Computed values

Q: What does HSE06 give for substitutional arsenic on the tellurium site (site 4 of 4) in trigonal ordered Hg0.125Zn0.875S0.5Te0.5 [P3m1] (1 in 12) (remark: doubtful)?
A: The net spin magnetisation per cell is 0.000 μB and the largest on-site spin moment is 0.123 μB.